Calculations on a complex of a Si substitutional on Hf and a Ti substitutional on Hf in ferroelectric orthorhombic HfO2 (charge +1, spin 1/2, about C1 symmetry, nucleus: O with 1 Si at 1.83 Å and 2 Hf at 2.47 to 2.58 Å, with the most spin) with HSE06 hybrid DFT (remark: a lower, rearranged state exists; the electron may be partly the host's own) yield an isotropic ¹⁷O hyperfine constant A_iso of -51.6 MHz, an A_dip(¹⁷O) (A∥ = A_iso + 2A_dip) of -115 MHz, an electric quadrupole interaction constant eQV_zz/h of O-17 of -11.5 MHz, an EFG asymmetry parameter η of 0.68, an atomic spin population (Voronoi partitioning) of 0.748 electrons and a site-projected net spin of s character (PAW sphere) of 0.012 electrons.